At the transition-state theory on ωB97M-V//r2SCAN+rVV10 level, the reaction GeCl2(g) + H* → GeHCl2* (insertion in a surface bond) at a surface Ge atom on hydrogen-passivated germanium (110) surface (1.36 nm² cell) (remark: not checked against measurements) shows a common logarithm of the barrier-crossing frequency per free site, in s⁻¹, from the gas at 1 Torr and 300 °C of -6.5, a common logarithm of the barrier-crossing frequency per free site, in s⁻¹, from the gas at 1 Torr and 400 °C of -5.3, a common logarithm of the barrier-crossing frequency per free site, in s⁻¹, from the gas at 1 Torr and 500 °C of -4.4, a log k (base 10, s⁻¹) referenced to the adsorbed state, T = 300 °C of 1.1, a log k (base 10, s⁻¹) referenced to the adsorbed state, T = 400 °C of 2.8 and a log k (base 10, s⁻¹) referenced to the adsorbed state, T = 500 °C of 4.0.